Computed values

Calculations on Co on Ti's site in anatase TiO2 (I41/amd) (charge +1, spin 1, about Cs symmetry, nucleus: Ti with 6 O at 1.94 to 2.00 Å, 3.01 Å from the atom with the most spin) with DFT-HSE06 (remark: hardly checked against measurements for such a metal; a lower, rearranged state exists) yield a ⁴⁷Ti isotropic hyperfine coupling constant of -1.43 MHz and a ⁴⁷Ti anisotropic hyperfine coupling b (A∥ = a + 2b) of -0.19 MHz.